Calculated properties

r2SCAN+rVV10 predicts that one Ar atom in amorphous Y2O3 (at one cell's bottleneck, in a ring of 5 Y and 5 O atoms, centred 1.61 Å from the nearest atom of the undisturbed glass, closest contact Ar to O 2.66 Å) (remark: not checked against measurements; a learned potential made the glass; bonds of the glass change; one of the path's saddles is unconfirmed, so the barrier may be too low; a lower path may be missing) has an overall permeation barrier along the optimal minimum-energy path (MEP) through the glass, referenced to the isolated gas species of 3.67 eV, an activation energy for diffusion, from the most stable site to the top of the easiest path through the glass of 2.43 eV and a permeation-barrier zero-point correction ΔE<sub>ZPE</sub> of 0.03 eV.

r2SCAN molecular dynamics predicts that the recoil ejection of Sr from the surface of bare tetragonal SrTiO3(001), TiO2-ended (single recoil event of 21.69 eV, Sr knocked outward at 0° to the surface normal, starting 1.85 Å below the highest atom, 12 Sr-O bonds to the substrate, 1.21 nm² supercell at 0 K) has a backward pull on the Sr atom 61.48 fs into the trajectory of 1.80 eV/Å, a backward pull on the Sr atom 69.83 fs into the trajectory of 3.55 eV/Å, a backward pull on the Sr atom 80.58 fs into the trajectory of 4.74 eV/Å, a backward pull on the Sr atom 90.57 fs into the trajectory of 5.14 eV/Å, a backward pull on the Sr atom 104.59 fs into the trajectory of 3.71 eV/Å and a backward pull on the Sr atom 121.5 fs into the trajectory of 2.67 eV/Å.

rev-vdW-DF2 gives the reaction H2* → 2 H* on Si-terminated tetragonal WSi2(112) precovered with 9.6 Cl per nm² (1.24 nm² cell) (remark: this method missed its lab check on clean surfaces' barriers; the surface itself rearranges; the layer rearranges into a lower form than its reference; the barrier may be far too high, as the path may not begin at the reactant's lowest pose; the saddle has no imaginary mode on a rigid slab; counts from the reactant's rearranged layer; the search may have missed a lower arrangement of the layer; may include a further rebuilding of the surface; DFT didn't follow the whole path) a reverse activation barrier from the separately adsorbed products of 0.82 eV.

ωB97X-D3(BJ) predicts that gaseous Mn(SiH3)(CO)5 (name: pentacarbonyl(silyl)manganese) has a Mn–Si distance of 2.391 Å, a shortest distance from the central manganese atom to a ligand carbon atom of 1.837 Å, a longest Mn(center)–C(ligand) distance of 1.849 Å, a smallest C–Mn–C bond angle of 89 degrees, a largest angle subtended at Mn by two C atoms of 168 degrees and a smallest ∠(C–Mn–Si) of 83 degrees.

LDA on r2SCAN+rVV10 geometries gives a substrate-free (0001) slab of 4 cation planes cut from hexagonal La<sub>2</sub>O<sub>3</sub> (space group P-3m1) (planes indexed in a 3.9 × 3.9 × 6.1 Å lattice, strained by -2% along both in-plane axes, bare surfaces) (remark: not checked against measurements) a γ<sub>surf</sub> (mean of both faces, relative to the equally strained crystal) of 0.88 J m-2, an energy relative to the bulk hexagonal (P-3m1) phase without strain of 348.6 meV per cation, an energy of the equally strained crystal that it was cut from relative to the bulk hexagonal (P-3m1) phase without strain of -2.9 meV per cation and a magnitude of the vacuum-level step across the film of 0.00 eV.

HSE06 on r2SCAN geometries gives a Zn atom (bonded to 4 O; to 5 O without the defect; 3.99 Å from the defect) at an O vacancy holding two H (charge +2; as one H on metal and a hydroxyl; the missing O was bonded to 1 Ga and 3 Zn; nearest metals Zn at 1.9 Å, Zn at 2.0 Å, Zn at 2.3 Å, Ga at 3.1 Å and Zn at 3.4 Å) in amorphous indium gallium zinc oxide with an atomic ratio of In:Ga:Zn = 2:1:3 (remark: such values missed their lab check; a learned potential made the glass) a zinc-67 quadrupolar coupling C_Q of 40.2 MHz.

HSE06 hybrid DFT predicts that interstitial N in 3C-SiC (space group F-43m) (net spin 1 μB at charge 0 and 0 μB at charge -1) has a mass-weighted displacement ΔQ between charge states 0 and -1 of 3.22 amu^½ Å and a ΔR<sub>max</sub> between charge states 0 and -1 of 0.42 Å.

HSE06 on r2SCAN geometries gives H interstitial at the Te-core 30° Shockley partial dislocation in CdTe (cadmium(II) telluride) (space group No. 216) (1/6⟨112⟩ Burgers vector, ⟨110⟩ line direction, (111) glide plane, lowest-energy core among those tried, defects 18.5 Å apart along the line) (remark: the same calculation in r2SCAN missed its lab check in Si; includes the potential of a charged line, which depends on the cell) a defect–dislocation binding energy for q = +1, positive for attraction of 1.23 eV.

r2SCAN+rVV10 on rev-vdW-DF2 geometries predicts that an ordered monolayer of the thiol C2H6S (R-SH → RS* + ½ H2, R = ethyl) on unmodified RuAl (110) surface (remark: this kind of calculation missed its lab check; r2SCAN+rVV10's magnetism here may be an artefact) has a surface coverage that minimizes the energy per molecule (out of 3.19, 3.99 and 5.32) of 3.99 molecules/nm².

HSE06 ΔSCF on r2SCAN geometries gives an In atom (neighbours O at 2.04, 2.14, 2.28, 2.41 and 2.58 Å; H at 1.78 Å; nearest metal In at 3.14 Å; 1.78 Å from the defect) at an O vacancy with one H 3.6 Å away (charge -1; as H on metal; the missing O was bonded to 2 In and 1 Zn; the metals nearest to the vacant site are Zn at 1.4 Å, Ga at 1.5 Å, In at 2.4 Å, Zn at 2.9 Å and Zn at 3.5 Å) in a-InGaZnO<sub>4</sub> (cooling rate 3 K/ps) (remark: not checked against measurements; a learned potential made the glass; metals trap two of the electrons, and in HSE06 such forms are almost never as stable as charge +1; without the cell's charged background, about 0.2 eV higher per unit of positive charge) an In 3d XPS binding energy shift vs. the mean over In atoms in the defect-free film of 0.22 eV.

r2SCAN meta-GGA gives Bi migration by the vacancy mechanism in TiSi (space group Pnma) (on Si's site, paired with a vacancy of Si, axes b < c < a) a bismuth Bader net charge in the minimum-energy state of -1.11 e, a Bi magnetic moment in the lowest-energy configuration of 0.02 μ_B, a relaxation volume in the lowest-energy state of 9.1 Å3, a shortest Bi–Ti interatomic distance in the most stable configuration of 2.65 Å and a shortest Bi–Si interatomic distance in the most stable configuration of 2.65 Å.

transition-state theory on rev-vdW-DF2//r2SCAN+rVV10 gives the ligand transfer Cl* + CH3COOH → CH3COO* + HCl, which hands CH3COO to a top Mg atom (originally bonded to 5 Cl) on MgCl<sub>2</sub>(10-14) facet (1.56 nm² surface cell) (remark: r2SCAN+rVV10 missed its lab check on barriers; the products lie above the transition state) a log10 r (r in s⁻¹ per free site) from the gas phase at 1 Torr, 150 °C of 4.3, a log10 r (r in s⁻¹ per free site) from the gas phase at 1 Torr, 250 °C of 3.7, a log10 r (r in s⁻¹ per free site) from the gas phase at 1 Torr, 350 °C of 3.3, a log10 of the surface reaction rate constant in s⁻¹ at 150 °C, from the adsorbed state of 4.7, a log10 of the surface reaction rate constant in s⁻¹ at 250 °C, from the adsorbed state of 6.3 and a log10 of the surface reaction rate constant in s⁻¹ at 350 °C, from the adsorbed state of 7.3.